Calculated properties

Formula; Space group; System; Theory; Calculated VBM–CBM gap [eV]
trigonal Ge₂Te₃; P-31m; 2D form, 2-layer; DFT (LDA); 0.00